Cu on the Au site (next to 11 Au and 1 Ti) in tetragonal TiAu8 [I4/mmm] (site fraction 1/24) was studied in DFT (LDA), where its D(E) averaged from about 0.4 eV below to about 0.4 eV above E_F equals 0.682 states/eV per atom. A neutral Sc vacancy in tetragonal ScPd5Te [P4/mmm] (cell size N_atoms = 28) was studied in r²SCAN+rVV10, where its D(E) averaged from about 0.4 eV below to about 0.4 eV above E_F equals 0.344 states/eV per atom.